Q: What does DFT-r2SCAN give for Pt on Si's site in WSi2 (I4/mmm) (remark: not checked against measurements; may not be converged with the cell's size)?
A: The solution energy (against bulk Pt and bulk Si) is 1.99 eV.

Task: estimate the PBEsol ΔSCF on r2SCAN+rVV10 geometries result for a C atom (bonded to H, 2 C and Ru; one of 6 alike) of intact adsorbed RuCp2 on clean (111) surface of iridium (0.98 nm⁻² coverage) (remark: not checked against measurements; partly dissociated, with a bond stretched by over 18%; at best metastable, as a reacted form is lower).
Answer: core-level C 1s binding-energy shift (relative to C bonded to H, 2 C and Ru in gaseous RuCp2, after adding the adsorbate-free surface's work function) -0.15 eV

Task: estimate the DFT-r2SCAN result for the 11 non-hydroxyl O atoms (those within 4 Å of the defect) at interstitial H (charge -1; as a hydroxyl; nearest metals Zn at 2.4 Å, Zn at 2.4 Å, Zn at 2.5 Å, Zn at 2.5 Å and Ga at 2.6 Å) in low-density a-InGaZnO$_4$ model with ρ = 4.75 g·cm⁻³ (remark: not checked against measurements; a learned potential made the glass; it may ionize in a larger cell; metals trap two of the electrons, and in HSE06 such forms are almost never as stable as charge +1; without the cell's charged background, about 0.2 eV higher per unit of positive charge).
Answer: mean initial-state O 1s binding-energy shift (relative to the same atoms without the defect) -0.21 eV

Q: What does DD-r2SCAN give for Si-site Hg in α-quartz SiO$_2$ (most stable configuration of each charge state) (remark: not checked against measurements)?
A: The lowest principal value of the elastic dipole (positive if it expands the crystal) (charge -2, Fermi level at the valence band top) is 0.8 eV, the middle principal value of the elastic dipole (positive if it expands the crystal) (charge -2, Fermi level at the valence band top) is 3.5 eV and the highest principal value of the elastic dipole (positive if it expands the crystal) (charge -2, Fermi level at the valence band top) is 11.5 eV.